First-principles data

Crystal & System & Theory & Remark & log10 of the desorption rate constant in s⁻¹ at 200 °C & log10 of the desorption rate constant in s⁻¹ at 300 °C & log10 of the desorption rate constant in s⁻¹ at 400 °C \\
\hline
Ru(dmbd)(CO)3 adsorbed on Al/Ru-terminated RuAl(110) & dmbd: 2,3-dimethylbutadiene & detailed balance with unit sticking on optB88-vdW//rev-vdW-DF2 & the same calculation in rev-vdW-DF2 missed its lab check on binding energies; some starts fell apart, so it may be short-lived & -9.9 & -4.6 & -1.0 \\